{"formula": "O2 adsorbed on θ-CuAl2(101) (Al/Cu-terminated)", "xc": "r²SCAN+rVV10//rev-vdW-DF2", "remark": "the same calculation in rev-vdW-DF2 missed its lab check on binding energies; some starts fell apart, so it may be short-lived", "harmonic free energy of adsorption at 10 Pa and 200 °C [eV]": -1.79, "harmonic free energy of adsorption at 10 Pa and 300 °C [eV]": -1.54, "harmonic free energy of adsorption at 10 Pa and 400 °C [eV]": -1.30}
{"formula": "AlH2(acac)* on Al–Ru-terminated RuAl(110)", "case": "acac: acetylacetonate", "xc": "r²SCAN+rVV10//rev-vdW-DF2", "remark": "the same calculation in rev-vdW-DF2 missed its lab check on binding energies; the slab's lower magnetic state isn't used", "harmonic free energy of adsorption at 10 Pa and 200 °C [eV]": -2.87, "harmonic free energy of adsorption at 10 Pa and 300 °C [eV]": -2.59, "harmonic free energy of adsorption at 10 Pa and 400 °C [eV]": -2.32}
{"formula": "Al(CH2CHCH2)I2 adsorbed on Al-terminated NiAl(100)", "xc": "optB88-vdW//rev-vdW-DF2", "remark": "the same calculation in rev-vdW-DF2 missed its lab check on binding energies", "harmonic free energy of adsorption at 10 Pa and 200 °C [eV]": -2.31, "harmonic free energy of adsorption at 10 Pa and 300 °C [eV]": -1.99, "harmonic free energy of adsorption at 10 Pa and 400 °C [eV]": -1.67}
{"formula": "cyclo[CH2CH2CH2CH2CH2] adsorbed on Al/Cu-terminated η2-CuAl(001) (axes b < c < a)", "xc": "optB88-vdW//rev-vdW-DF2", "remark": "the same calculation in rev-vdW-DF2 missed its lab check on binding energies", "harmonic free energy of adsorption at 10 Pa and 200 °C [eV]": 0.62, "harmonic free energy of adsorption at 10 Pa and 300 °C [eV]": 0.84, "harmonic free energy of adsorption at 10 Pa and 400 °C [eV]": 1.07}